Simulation summary

charge-compensated Fe-doped tetragonal ZrO2 (P42/nmc) with Fe on 6.25% of cation sites and vacancies on 1.56% of O sites, stress-free, Zr30Fe2O63 SQS supercell, one configuration by DFT (LDA) (remark: not checked against measurements) → smallest pseudocubic lattice constant 5.026 angstrom, median of the three pseudocubic lattice parameters 5.030 angstrom, longest edge of the pseudocubic cell 5.095 angstrom
charge-compensated Mg-doped tetragonal HfO2 (P42/nmc) with Mg on 3.12% of cation sites and vacancies on 1.56% of O sites, coherent with the (001) plane of the polar phase at -3% biaxial strain, in its own most stable orientation, one SQS supercell (Hf31MgO63) by DFT-PBEsol (remark: not checked against measurements; the tetragonal cell is distorted, and is tetragonal only on average) → smallest pseudocubic lattice constant 4.865 angstrom, median of the three pseudocubic lattice parameters 5.064 angstrom, longest edge of the pseudocubic cell 5.228 angstrom
Sc-substituted Pbca ZrO2 (antipolar orthorhombic), Sc/(all cations) = 6.25%, compensating O vacancy site fraction = 1.56%, coherent with the (111) plane of the polar phase at 0% biaxial strain, in its own most stable orientation, one SQS supercell (Zr30Sc2O63) by DFT-r2SCAN (remark: not checked against measurements) → smallest pseudocubic lattice constant 5.049 angstrom, median of the three pseudocubic lattice parameters 5.118 angstrom, longest edge of the pseudocubic cell 5.262 angstrom
non-polar orthorhombic HfO2 (space group Pbcn) with substitutional molybdenum at 6.25% of cation sites and charge-compensating vacancies at 3.12% of cation sites, stress-free, Hf29Mo2O64 SQS supercell, one configuration by r2SCAN+rVV10 (remark: not checked against measurements) → smallest pseudocubic lattice constant 4.947 angstrom, median of the three pseudocubic lattice parameters 5.133 angstrom, longest edge of the pseudocubic cell 5.589 angstrom
charge-compensated Gd-doped tetragonal ZrO2 (P42/nmc) with Gd on 6.25% of cation sites and vacancies on 1.56% of O sites, coherent with the (111) plane of the polar phase at 0% biaxial strain, in its own most stable orientation, one SQS supercell (Zr30Gd2O63) by DFT-r2SCAN (remark: not checked against measurements) → smallest pseudocubic lattice constant 5.111 angstrom, median of the three pseudocubic lattice parameters 5.123 angstrom, longest edge of the pseudocubic cell 5.228 angstrom
P42/nmc ZrO2 containing 6.25 cation% Gd, 3.12 cation% Ge and compensating vacancies on 1.56% of O sites, stress-free, Zr29Gd2GeO63 SQS supercell, one configuration by r2SCAN+rVV10 (remark: not checked against measurements) → smallest pseudocubic lattice constant 5.106 angstrom, median of the three pseudocubic lattice parameters 5.106 angstrom, longest edge of the pseudocubic cell 5.175 angstrom
antipolar orthorhombic (Pbca) HfO2 with Si on 6.25% of the cation sites and uncompensated vacancies on 3.12% of the O sites, stress-free, one quasi-random Hf30Si2O62 cell by DFT-r2SCAN (remark: not checked against measurements) → smallest pseudocubic lattice constant 4.985 angstrom, median of the three pseudocubic lattice parameters 5.066 angstrom, longest edge of the pseudocubic cell 5.208 angstrom
HfO2:Ba (Pca2₁, 3.12% cation-site substitution, 1.56% of O sites vacant for charge balance), coherent with the (111) plane of the polar phase at +3% biaxial strain, in its own most stable orientation, one SQS supercell (Hf31BaO63) by DFT (LDA) (remark: not checked against measurements) → smallest pseudocubic lattice constant 5.044 angstrom, median of the three pseudocubic lattice parameters 5.070 angstrom, longest edge of the pseudocubic cell 5.268 angstrom
Hf0.5Zr0.5O2 in the tetragonal P42/nmc phase with 6.25% titanium substitution on the cation sublattice, coherent with the (001) plane of the polar phase at -3% biaxial strain, in its own most stable orientation, one SQS supercell (Hf15Zr15Ti2O64) by DFT-r2SCAN (remark: not checked against measurements; the tetragonal cell has distorted in this method) → smallest pseudocubic lattice constant 4.880 angstrom, median of the three pseudocubic lattice parameters 5.107 angstrom, longest edge of the pseudocubic cell 5.310 angstrom
Lu-substituted Pbca Hf0.5Zr0.5O2 (antipolar orthorhombic), Lu/(all cations) = 12.5%, compensating O vacancy site fraction = 3.12%, stress-free, Hf14Zr14Lu4O62 SQS supercell, one configuration by DFT (LDA) (remark: not checked against measurements) → smallest pseudocubic lattice constant 5.015 angstrom, median of the three pseudocubic lattice parameters 5.056 angstrom, longest edge of the pseudocubic cell 5.183 angstrom
charge-compensated Er-doped tetragonal Hf0.5Zr0.5O2 (P42/nmc) with Er on 12.5% of cation sites and vacancies on 3.12% of O sites, stress-free, Hf14Zr14Er4O62 SQS supercell, one configuration by r2SCAN+rVV10 (remark: not checked against measurements) → smallest pseudocubic lattice constant 5.106 angstrom, median of the three pseudocubic lattice parameters 5.123 angstrom, longest edge of the pseudocubic cell 5.130 angstrom
P21/c Hf0.5Zr0.5O2 with 12.5% of the cations replaced by Sn, stress-free, Hf14Zr14Sn4O64 SQS supercell, one configuration by r2SCAN+rVV10 (remark: not checked against measurements) → smallest pseudocubic lattice constant 5.110 angstrom, median of the three pseudocubic lattice parameters 5.188 angstrom, longest edge of the pseudocubic cell 5.293 angstrom
Ba-doped m-Hf0.5Zr0.5O2 (P21/c), 3.12 cat% Ba, with 1.56% compensating O vacancies, coherent with the (001) plane of the polar phase at -2% biaxial strain, in its own most stable orientation, one SQS supercell (Zr16Hf15BaO63) by DFT (LDA) (remark: not checked against measurements) → smallest pseudocubic lattice constant 4.899 angstrom, median of the three pseudocubic lattice parameters 5.113 angstrom, longest edge of the pseudocubic cell 5.313 angstrom
co-substituted orthorhombic HfO2 (space group Pbcn, No. 60) with cation-site occupancies of 3.12% Y and 3.12% Sc and 1.56% of the O sublattice unoccupied to balance the charge, stress-free, Hf30YScO63 SQS supercell, one configuration by DFT-r2SCAN (remark: not checked against measurements) → smallest pseudocubic lattice constant 4.930 angstrom, median of the three pseudocubic lattice parameters 5.231 angstrom, longest edge of the pseudocubic cell 5.719 angstrom
Cd-doped m-HfO2 (P21/c), 3.12 cat% Cd, with 1.56% compensating O vacancies, stress-free, Hf31CdO63 SQS supercell, one configuration by DFT (LDA) (remark: not checked against measurements) → smallest pseudocubic lattice constant 5.057 angstrom, median of the three pseudocubic lattice parameters 5.143 angstrom, longest edge of the pseudocubic cell 5.227 angstrom
charge-compensated Gd-doped tetragonal Hf0.5Zr0.5O2 (P42/nmc) with Gd on 12.5% of cation sites and vacancies on 3.12% of O sites, coherent with the (001) plane of the polar phase at +2% biaxial strain, in its own most stable orientation, one SQS supercell (Hf14Zr14Gd4O62) by r2SCAN+rVV10 (remark: not checked against measurements; the tetragonal cell is distorted, and is tetragonal only on average) → smallest pseudocubic lattice constant 5.061 angstrom, median of the three pseudocubic lattice parameters 5.189 angstrom, longest edge of the pseudocubic cell 5.373 angstrom
P42/nmc Hf0.5Zr0.5O2 containing 6.25 cation% Y, 6.25 cation% Ga and compensating vacancies on 3.12% of O sites, stress-free, Hf14Zr14Y2Ga2O62 SQS supercell, one configuration by DFT-PBEsol (remark: not checked against measurements) → smallest pseudocubic lattice constant 5.069 angstrom, median of the three pseudocubic lattice parameters 5.080 angstrom, longest edge of the pseudocubic cell 5.140 angstrom
Ni-substituted Pbca HfO2 (antipolar orthorhombic), Ni/(all cations) = 9.38%, compensating O vacancy site fraction = 4.69%, stress-free, Hf29Ni3O61 SQS supercell, one configuration by DFT-r2SCAN (remark: not checked against measurements; an electronic state is unsure) → smallest pseudocubic lattice constant 5.014 angstrom, median of the three pseudocubic lattice parameters 5.080 angstrom, longest edge of the pseudocubic cell 5.184 angstrom
antipolar orthorhombic (Pbca) ZrO2 with Pb on 9.38% of the cation sites and compensating vacancies on 4.69% of the O sites, stress-free, one quasi-random Zr29Pb3O61 cell by DFT (LDA) (remark: not checked against measurements) → smallest pseudocubic lattice constant 4.966 angstrom, median of the three pseudocubic lattice parameters 5.099 angstrom, longest edge of the pseudocubic cell 5.247 angstrom
Ba-substituted Pbca HfO2 (antipolar orthorhombic), Ba/(all cations) = 9.38%, compensating O vacancy site fraction = 4.69%, stress-free, Hf29Ba3O61 SQS supercell, one configuration by r2SCAN+rVV10 (remark: not checked against measurements) → smallest pseudocubic lattice constant 5.032 angstrom, median of the three pseudocubic lattice parameters 5.144 angstrom, longest edge of the pseudocubic cell 5.275 angstrom
sub-stoichiometric tetragonal HfO2 (P42/nmc) with 1.56% uncompensated vacancies on O sites, in-plane lattice fixed to that of the (001)-oriented polar phase under 0% biaxial strain, own lowest-energy orientation, Hf32O63 supercell by r2SCAN+rVV10 (remark: not checked against measurements) → smallest pseudocubic lattice constant 5.017 angstrom, median of the three pseudocubic lattice parameters 5.042 angstrom, longest edge of the pseudocubic cell 5.230 angstrom
charge-compensated Ca-doped tetragonal HfO2 (P42/nmc) with Ca on 3.12% of cation sites and vacancies on 1.56% of O sites, stress-free, Hf31CaO63 SQS supercell, one configuration by DFT (LDA) (remark: not checked against measurements) → smallest pseudocubic lattice constant 5.014 angstrom, median of the three pseudocubic lattice parameters 5.014 angstrom, longest edge of the pseudocubic cell 5.094 angstrom
HfO2:Ca (Pca2₁, 3.12% cation-site substitution, 1.56% of O sites vacant for charge balance), coherent with the (111) plane of the polar phase at 0% biaxial strain, in its own most stable orientation, one SQS supercell (Hf31CaO63) by DFT-r2SCAN (remark: not checked against measurements) → smallest pseudocubic lattice constant 5.036 angstrom, median of the three pseudocubic lattice parameters 5.078 angstrom, longest edge of the pseudocubic cell 5.250 angstrom
polar orthorhombic ZrO2 (space group Pca2₁), polar-phase (001) in-plane lattice, ε∥ = -3%, this phase in its lowest-energy epitaxial orientation by DFT-r2SCAN (remark: not checked against measurements) → smallest pseudocubic lattice constant 4.920 angstrom, median of the three pseudocubic lattice parameters 5.127 angstrom, longest edge of the pseudocubic cell 5.340 angstrom
Y-doped m-Hf0.5Zr0.5O2 (P21/c), 6.25 cat% Y, with 1.56% compensating O vacancies, coherent with the (001) plane of the polar phase at +2% biaxial strain, in its own most stable orientation, one SQS supercell (Hf15Zr15Y2O63) by DFT (LDA) (remark: not checked against measurements) → smallest pseudocubic lattice constant 5.112 angstrom, median of the three pseudocubic lattice parameters 5.118 angstrom, longest edge of the pseudocubic cell 5.311 angstrom
charge-compensated Ca-doped tetragonal ZrO2 (P42/nmc) with Ca on 3.12% of cation sites and vacancies on 1.56% of O sites, coherent with the (001) plane of the polar phase at -3% biaxial strain, in its own most stable orientation, one SQS supercell (Zr31CaO63) by DFT-r2SCAN (remark: not checked against measurements) → smallest pseudocubic lattice constant 4.924 angstrom, median of the three pseudocubic lattice parameters 5.129 angstrom, longest edge of the pseudocubic cell 5.262 angstrom
tetragonal (P42/nmc) ZrO2 with Ba on 6.25% of the cation sites and compensating vacancies on 3.12% of the O sites, clamped to the polar phase's (001) plane at 0% biaxial strain, in its own lowest orientation, one quasi-random Zr30Ba2O62 cell by DFT-PBEsol (remark: not checked against measurements; the tetragonal cell is distorted, and is tetragonal only on average) → smallest pseudocubic lattice constant 5.049 angstrom, median of the three pseudocubic lattice parameters 5.158 angstrom, longest edge of the pseudocubic cell 5.299 angstrom
Zn-substituted Pbca HfO2 (antipolar orthorhombic), Zn/(all cations) = 9.38%, compensating O vacancy site fraction = 4.69%, stress-free, Hf29Zn3O61 SQS supercell, one configuration by DFT (LDA) (remark: not checked against measurements) → smallest pseudocubic lattice constant 4.963 angstrom, median of the three pseudocubic lattice parameters 5.021 angstrom, longest edge of the pseudocubic cell 5.124 angstrom
monoclinic (P21/c) ZrO2 with Ba on 3.12% of the cation sites and compensating vacancies on 1.56% of the O sites, clamped to the polar phase's (111) plane at +3% biaxial strain, in its own lowest orientation, one quasi-random Zr31BaO63 cell by DFT-r2SCAN (remark: not checked against measurements) → smallest pseudocubic lattice constant 5.026 angstrom, median of the three pseudocubic lattice parameters 5.207 angstrom, longest edge of the pseudocubic cell 5.382 angstrom
Bi-doped Pbcn HfO2 (12.5 cat.% Bi) with compensating O vacancies on 3.12% of O sites, stress-free, Hf28Bi4O62 SQS supercell, one configuration by r2SCAN+rVV10 (remark: not checked against measurements) → smallest pseudocubic lattice constant 4.964 angstrom, median of the three pseudocubic lattice parameters 5.229 angstrom, longest edge of the pseudocubic cell 5.698 angstrom
P21/c monoclinic phase of ZrO2 with In dopants on 3.12% of cation sites and Ta co-dopants on 3.12%, stress-free, Zr30InTaO64 SQS supercell, one configuration by DFT-PBEsol (remark: not checked against measurements) → smallest pseudocubic lattice constant 5.124 angstrom, median of the three pseudocubic lattice parameters 5.207 angstrom, longest edge of the pseudocubic cell 5.294 angstrom
charge-compensated Mg-doped tetragonal HfO2 (P42/nmc) with Mg on 9.38% of cation sites and vacancies on 4.69% of O sites, stress-free, Hf29Mg3O61 SQS supercell, one configuration by DFT-HSE06 (remark: not checked against measurements; the tetragonal cell is distorted, and is tetragonal only on average; nearer to cubic than to tetragonal) → smallest pseudocubic lattice constant 5.081 angstrom, median of the three pseudocubic lattice parameters 5.084 angstrom, longest edge of the pseudocubic cell 5.103 angstrom